Compound & Symmetry & Method & Heat of formation [eV per atom] \\
\hline
Pb2CdSn2S5 & #166 & PET-MAD-S 1.6 (machine-learned potential) & -0.6 \\
CdZn5S4Se2 & P3m1 & r2SCAN & -0.9 \\